HfZr2SnSe8 (P-3m1, #164), vanadium replacing Sn, 1/4 substitution by r²SCAN+D3(BJ) (remark: doubtful: the moment doesn't fit the electron count, so bands are partly filled on this k-mesh) → net spin moment of the cell 1.222 μB, largest spin moment on one atom 1.445 μB
CrPd14Te (P4/mmm, #123), neutral Te on the Pd site (Te(Pd)) (site 1 of 5), 32-atom simulation cell by rMS-RPBEl (remark: doubtful) → net spin moment of the cell 5.941 μB
tetragonal silver gallium disulfide, Te replacing Ag (Te(Ag)), 25% Te substitution by GGA-PBEsol → net spin moment of the cell 0.903 μB, largest spin moment on one atom 0.291 μB
zincblende magnesium selenide (F-43m, #216), Bi replacing Se (Bi(Se)), 1/27 substitution by PBEsol+SOC (remark: doubtful: the moment doesn't fit the electron count, so bands are partly filled on this k-mesh) → net spin moment of the cell 0.682 μB, largest spin moment on one atom 0.197 μB, largest orbital moment on one atom, in size 0.161 μB